First-principles data

compound, theory, remark, Ec − EF at the interface [eV], EF − Ev at the interface [eV]
WC-type ZrTe(10-11) on monoclinic ZnSiO3(010), r2SCAN+rVV10 with HSE06 band edges, this method failed a lab check: a barrier's change between two metals on one substrate, 0.356, 5.19